Simulation summary

1. TaClBr3 + Cl⁻ channel of DEA to gaseous TaCl2Br3: CCSD(T)//ωB97X-D3(BJ) (remark: not checked against measurements) thermodynamic threshold (T = 0 K) -0.01 eV
2. gas-phase dissociative ionization e⁻ + ZrCl3(NMe2) → ZrCl3⁺ + NMe2 + 2 e⁻: CCSD(T)//ωB97X-D3(BJ) (remark: not checked against measurements) thermodynamic threshold (T = 0 K) 11.87 eV
3. gas-phase dissociative ionization e⁻ + WCl4(OiPr)2 → WCl3(OiPr)2 + Cl⁺ + 2 e⁻: PBE0-D3(BJ)//ωB97X-D3(BJ) (remark: not checked against measurements) thermodynamic threshold (T = 0 K) 15.61 eV
4. gas-phase dissociative ionization e⁻ + MgCp(iPr) → Mg(iPr) + Cp⁺ + 2 e⁻: r²SCAN-D4//ωB97X-D3(BJ) (remark: not checked against measurements) thermodynamic threshold (T = 0 K) 11.60 eV
5. gas-phase ion-pair formation e⁻ + As(NHMe)3 → As(NHMe)2⁻ + NHMe⁺ (rearranged) + e⁻: ωB97M-V//ωB97X-D3(BJ) (remark: not checked against measurements) thermodynamic threshold (T = 0 K) 7.88 eV
6. gas-phase ion-pair formation e⁻ + LaH(OEt)2 → LaH(OEt)⁺ + OEt⁻ + e⁻: ωB97M-V//ωB97X-D3(BJ) (remark: not checked against measurements) thermodynamic threshold (T = 0 K) 8.27 eV
7. the gas-phase dissociative electron attachment e⁻ + La(OH)(OiPr)2 → La(OH)(OiPr) + OiPr⁻: B2GP-PLYP-D3(BJ)//ωB97X-D3(BJ) (remark: not checked against measurements) thermodynamic threshold (T = 0 K) 2.96 eV
8. gas-phase ion-pair formation e⁻ + TeCl(NEt2) → Te(NEt2)⁺ + Cl⁻ + e⁻: B2GP-PLYP-D3(BJ)//ωB97X-D3(BJ) (remark: not checked against measurements; a ground state's spin is unsure) thermodynamic threshold (T = 0 K) 6.39 eV
9. gas-phase dissociative ionization e⁻ + Cu(acac)(C2Me2) → Cu(acac) + MeC≡CMe⁺ + 2 e⁻, C2Me2: 2-butyne, acac: acetylacetonato: B2GP-PLYP-D3(BJ)//ωB97X-D3(BJ) (remark: not checked against measurements) thermodynamic threshold (T = 0 K) 11.11 eV
10. gas-phase dissociative electron attachment e⁻ + ScCl2(OSiMe3) → ScCl2 + OSiMe3⁻: r²SCAN-D4//ωB97X-D3(BJ) (remark: not checked against measurements) thermodynamic threshold (T = 0 K) 2.98 eV
11. gas-phase ion-pair formation e⁻ + SiMe2Ph → SiMePh⁺ + CH3⁻ + e⁻: CCSD(T)//ωB97X-D3(BJ) (remark: not checked against measurements) thermodynamic threshold (T = 0 K) 10.07 eV
12. gas-phase dissociative ionization e⁻ + Ru(allyl)Cl(CO) → Ru(allyl)Cl + CO⁺ + 2 e⁻: CCSD(T)//ωB97X-D3(BJ) (remark: not checked against measurements; some of this molecule's thresholds have a large triples correction) thermodynamic threshold (T = 0 K) 16.09 eV
13. Cl⁻ + WCl4(SH)⁺ (rearranged) ion-pair channel of gas-phase WCl5(SH) under electron impact: CCSD(T)//ωB97X-D3(BJ) (remark: not checked against measurements; some of this molecule's thresholds have a large triples correction) thermodynamic threshold (T = 0 K) 6.20 eV
14. gas-phase ion-pair formation e⁻ + Pt(OH)(dmap) → Pt(OH)⁻ + dmap⁺ (rearranged) + e⁻, dmap: 1-dimethylamino-2-propoxo: ωB97M-V//ωB97X-D3(BJ) (remark: not checked against measurements) thermodynamic threshold (T = 0 K) 6.66 eV
15. gas-phase dissociative ionization e⁻ + BMe3(thf) → BMe2(thf) + CH3⁺ + 2 e⁻, thf: tetrahydrofuran: r²SCAN-D4//ωB97X-D3(BJ) (remark: not checked against measurements) thermodynamic threshold (T = 0 K) 14.00 eV
16. gas-phase dissociative electron attachment e⁻ + WO2(NEt2)2 → WO(NEt2)2⁻ + O: r²SCAN-D4//ωB97X-D3(BJ) (remark: not checked against measurements) thermodynamic threshold (T = 0 K) 7.20 eV